Computed values

According to PET-OMat-S (machine-learned potential), a neutral Ge-on-Pd antisite defect (Ge_Pd) in Sc3Mn2PdGe3 (#38) (pure-element reservoirs, 36-atom supercell) (remark: not the ground state) has an E_f of 1.28 eV.

At the r²SCAN level, a neutral vacancy on the Y sublattice (V_Y) in Mg3Y3RhCuZn (#143) (pure-element reservoirs, 27-atom supercell) shows an E_f of 2.89 eV.

According to r²SCAN, a neutral Ga-on-Sn antisite in MgGaSnN3 (Cc) (36-atom cell, from the pure elements) has an E_f of 0.65 eV.

At the PBEsol level, a neutral Sc-on-In antisite defect (Sc_In) in Sc3Pt4In (#166) (pure-element reservoirs, 32-atom supercell) shows an E_f of -1.05 eV.

According to r²SCAN, the neutral S self-interstitial (S_i) in MgTl2SnS4 (#121) (pure-element reservoirs, 32-atom supercell) has an E_f of 1.17 eV.

At the r²SCAN level, a neutral Ir vacancy in Mo3Ir2Cu3 (R32) (32-atom cell, from the pure elements) shows an E_f of 3.14 eV.

According to PBEsol, a neutral Zn-on-Hg antisite defect (Zn_Hg) in HgZn2S2Se (#160) (pure-element reservoirs, 24-atom supercell) has an E_f of -1.24 eV.

According to PBEsol, a neutral vacancy on the Ba sublattice (V_Ba) in BaSr (#194) (barium-rich, 36 atoms/cell) has an E_f of 1.11 eV.

At the PBEsol level, a neutral vacancy on the O sublattice (V_O) in Ba2ScRuO6 (#225) (pure-element reservoirs, 30-atom supercell) (remark: not the ground state) shows an E_f of 3.80 eV.

According to PBEsol, a neutral vacancy on the Cu sublattice (V_Cu) in Ra2CuPoO6 (#225) (pure-element reservoirs, 40-atom supercell) (remark: doubtful) has an E_f of 3.37 eV.

At the PBEsol level, a neutral vacancy on the Fe sublattice (V_Fe) in calcite-type iron borate (#167) (pure-element reservoirs, 40-atom supercell) shows an E_f of 4.15 eV.

At the LDA level, a neutral N vacancy (site 3 of 5) in Ga4Al2N5P (Cm) (36-atom cell, from the pure elements) (remark: doubtful: it includes the strain energy of another functional's geometry) shows an E_f of 4.83 eV.

At the r²SCAN level, a neutral As-on-Sb antisite defect (As_Sb) (site 4 of 4) in In8PAs3Sb4 (#6) (pure-element reservoirs, 32-atom supercell) shows an E_f of -0.29 eV.

At the HSE06 level, a neutral vacancy on the Se sublattice (V_Se) (site 2 of 2) in PbCd3S3Se (#8) (pure-element reservoirs, 32-atom supercell) (remark: doubtful: it includes the strain energy of another functional's geometry) shows an E_f of 2.13 eV.

According to PBEsol, a neutral vacancy on the Cu sublattice (V_Cu) in BaCu2Sb2Se6 (#2) (pure-element reservoirs, 33-atom supercell) has an E_f of 0.35 eV.

At the PBEsol level, the neutral W self-interstitial (W_i) in Nb3WAl2C2 (#156) (pure-element reservoirs, 32-atom supercell) shows an E_f of 3.41 eV.